Simulation summary

MACE-MPA-0+D3(BJ) (machine-learned potential) gives Ga₂In₂S₃Te (R3m) a V/N of 26 A^3/atom.
MACE-MPA-0 (machine-learned potential) predicts that GeNi₂SiTi₂ (Pmn2₁) has a V/N of 14 A^3/atom.
PBEsol gives In₂NP(112̄0) (P3m1) (5.7 Å film) an average nearest-neighbor distance of 2.208 Å, a separation of the film's two opposite outermost atomic planes of 4.667 Å and a shortest interatomic contact of 2.064 Å.
PBEsol predicts that NaLiTaNbO6 (R3) (remark: doubtful) has a CBM effective mass of 2.22 m₀.
PBEsol predicts that a neutral vacant O site (Va_O) (site 1 of 2) in O₂Si (I4̄) (36-atom cell) has an average nearest-neighbor outward relaxation at the defect site of -0.327 Å and a displacement d_max of the most displaced host atom of 0.575 Å.
PET-OMAD-S+D3(BJ) (machine-learned potential) predicts that a two-dimensional (2D) nanosheet of BiInSe₂Te (R3m) (2 layers) has an energy of cleavage of 0.7 J/m².
PBE predicts that S₃TaTeW (P3m1) (remark: doubtful) has an electronic DOS in a window of about ±0.4 eV centered on the Fermi energy of 0.384 states/eV per atom.
LDA gives a (110) slab of titanium tin sulfide (TiSnS₄) (Imma) (7.5 Å film) an ionisation energy of 6.3 eV.
revPBE+D3 predicts that the (100) surface of GeSnO4 (Cmmm) (13.1 Å film) has an ionisation energy of 7.8 eV.
PBEsol predicts that Ga replacing Zr (Ga_Zr) in La₂O₇Zr₂ pyrochlore (1 in 8) has a cell length a of 10.70 Å, a mean distance between the dopant and its 6 nearest neighbours of 2.020 Å and a relative variation of the volume per atom of -1.106 %.
rigid-ion Morse (force field) predicts that calcium magnesium chromium oxide (CaMgCr₄O₈) (F4̄3m) (remark: not the ground state) has an incompressibility of 172 GPa.
r2SCAN+rVV10 predicts that a neutral vacant Ni site (Va_Ni) in half-Heusler NiSbSc (F4̄3m) (24-atom cell, from the pure elements) (remark: doubtful: it includes the strain energy of another functional's geometry) has a ΔEf of 1.1 eV.
r2SCAN predicts that a neutral Bi vacancy in LiBiO3 (R-3) (40-atom cell, from the pure elements) (remark: doubtful) has a ΔEf of 9.9 eV.
LDA gives Fe replacing Nb (Fe_Nb) in NbS₂Se₂W (P3m1) (1 in 4) (remark: doubtful: it includes the strain energy of another functional's geometry) a ΔE_sub of 1.4 eV.
LDA gives a (110) slab of Fe-Ga compound FeGa (Pm3̄m) (8.1 Å film) (remark: doubtful: it includes the strain energy of another functional's geometry) a surface energy γ of 2.1 J/m².
PBE predicts that a neutral vacant W site (Va_W) in tungsten molybdenum carbide (WMoC) (I4̄m2) (30-atom cell, from the pure elements) has a ΔEf of 3.1 eV.
r2SCAN predicts that a neutral vacant Si site (Va_Si) (next to 4 Nb, 3 Sc and 2 Si) in scandium niobium silicide (ScNbSi₂) (Pmc2₁) (32-atom cell) has an electronic DOS in a window of about ±0.4 eV centered on the Fermi energy of 0.395 states/eV per atom.
r2SCAN gives SnHf2GeO8 (P2) a mean Ge–neighbor distance (6 nearest neighbors) of 1.923 Å and a mean Hf–neighbor distance (6 nearest neighbors) of 2.081 Å.
PBE gives a (112̄0) slab of tantalum tungsten nitride (TaWN₂) (P6̄m2) (7.3 Å film) an electronic DOS in a window of about ±0.2 eV centered on the Fermi energy of 0.456 states/eV per atom.
PBE predicts that AsGaInP(112̄0) (P3m1) (4.1 Å film) (remark: doubtful: it includes the strain energy of another functional's geometry) has a surface energy γ of 0.4 J/m².
PBEsol predicts that the (001) surface of Sc2InN3 (Immm) (14.4 Å film) has a conduction band minimum below the vacuum level of 3.4 eV.
r2SCAN gives a neutral vacant W site (Va_W) in tungsten molybdenum nitride (WMoN₂) (Pmm2) (32-atom cell) an electronic DOS in a window of about ±0.4 eV centered on the Fermi energy of 0.447 states/eV per atom.
HSE06 predicts that a (010) slab of huanzalaite (MgO₄W) (5.8 Å film) has a conduction band minimum below the vacuum level of 2.9 eV.
rev-vdW-DF2 predicts that a two-dimensional (2D) nanosheet of α-MoO₃ (Pnma) (2 layers) has an average nearest-neighbor distance of 1.769 Å, a thickness between the outermost atoms of 13.50 Å and an average layer-to-layer distance of 7.196 Å.